First-principles data

Task: estimate the optB88-vdW result for Pt$_{6}$ZrSi$_{4}$ (P$\bar{6}$m2, #187).
Answer: theoretical band-gap energy 0.00 eV

Task: estimate the HSE06 result for NbMo5PtAl (Pmm2).
Answer: theoretical band-gap energy 0.00 eV

Task: estimate the GAM result for InMgCl$_{3}$ (Pm$\bar{3}$m, #221).
Answer: theoretical band-gap energy 3.70 eV

Q: What does HSE06 give for Cu$_{2}$NiSc$_{3}$ (Cmmm, #65) ((001) plane strained biaxially by +3%, remaining dimensions unchanged)?
A: The theoretical band-gap energy is 0.00 eV.

Task: estimate the HSE06 result for La2HfZrGe2 (Immm).
Answer: theoretical band-gap energy 0.00 eV

Task: estimate the LAK result for Zr$_{2}$CdN (R$\bar{3}$m, #166).
Answer: theoretical band-gap energy 0.00 eV

Q: What does HSE06 give for SnHfO$_{4}$ (Pmmm, #47)?
A: The theoretical band-gap energy is 3.80 eV.

Q: What does HSE06 give for CaKI$_{2}$Br (P1, #1) (ε$_{biax}$ = +1% in the (001) plane)?
A: The theoretical band-gap energy is 5.06 eV.